| crystal | space group | system | functional | remark | result |
|---|---|---|---|---|---|
| lithium niobite (LiNbO₂) | Cmcm | nitrogen atom occupying an oxygen lattice site, under -1% of biaxial strain in the (11-20) plane, 25% N | DFT-PBEsol | doubtful | total spin magnetic moment of the cell 0.152 Bohr magnetons; max. atomic spin moment m_s 0.050 Bohr magnetons |
| BiInSe3 | - | neutral Se vacancy (next to 1 Bi and 2 In) in a sheet, 20-atom cell | PBE+D3(BJ) | doubtful | total spin magnetic moment of the cell 0.222 Bohr magnetons; max. atomic spin moment m_s 0.137 Bohr magnetons |
| Ge₅Si | P3m1 | - | PET-OMat-S (machine-learned potential) | - | heat of formation 0.01 eV/atom |
| InGa₂AsSb₂ | P3m1 | (11-20) slab, 6.6 Å film | MACE-MPA-0 (machine-learned potential) | - | surface energy γ 0.38 J/m2 |
| Al₂AsSb | R3m | (11-20) slab, 10.5 Å film | DFT (LDA) | - | CBM depth below vacuum 4.56 eV |
| hafnium(IV) telluride (HfTe₂) | - | neutral vacant tellurium site in a sheet, 36-atom cell | DFT-PBEsol | - | thickness d from the bottommost to the topmost atom 3.778 Å; average nearest-neighbor outward relaxation at the defect site 0.400 Å; largest displacement of a host atom 0.402 Å |
| 2H-aluminium nitride | - | germanium atom occupying an aluminum lattice site, 1 in 18 | DFT (LDA) | - | total spin magnetic moment of the cell 0.910 Bohr magnetons; max. atomic spin moment m_s 0.385 Bohr magnetons |
| ScTaO4 | I-4m2 | (100) surface, 3.9 Å film | DFT-PBE | - | CBM depth below vacuum 3.24 eV |
| BaCuNiAs₂ | I-4m2 | (100) slab, 8.4 Å film | SevenNet-l3i5 (machine-learned potential) | - | surface energy γ 0.43 J/m2 |
| barium metaantimonate (BaSb₂O₆) | P-31m | yttrium atom occupying a barium lattice site, 1 in 6 | DFT-PBE | - | a 5.415 Å; lattice constant c 5.629 Å; ⟨d⟩ from the doped site to its 6 NNs 2.476 Å; per-atom volume change ΔV/V_0 -2.759 % |
| ZrAlN₂ | P-3m1 | - | DFT-PBE | - | a 3.017 Å; lattice constant c 5.388 Å; crystal density 5.715 g/cm3; average nearest-neighbour interatomic distance 2.153 Å; mean interatomic distance between zirconium and its 6 nearest neighbouring atoms 2.315 Å |
| SnPtS3Se | Pm | sheet, 2 layers | PBE+D3(BJ) | doubtful | CBM depth below vacuum 5.14 eV |
| cotunnite-type CaH2 | Pnma | (010) surface, 3.6 Å film | DFT-PBE | - | surface energy γ 0.54 J/m2 |
| Co2AgPd | P2/m | - | DFT-PBE | - | theoretical band gap E_g 0.00 eV |
| Ba₂ZrHfO₆ | P4/mmm | - | HSE06@PBE | - | theoretical maximum bandgap in the neighbourhood of the Fermi energy 5.107 eV; theoretical electronic gap between occupied and empty levels 5.107 eV |
| TaSiC₂ | R3m | neutral vacant silicon site, 28-atom cell | DFT-PBEsol | - | density of electronic states g(E) within roughly 0.4 eV on either side of the Fermi level 0.279 states/eV per atom |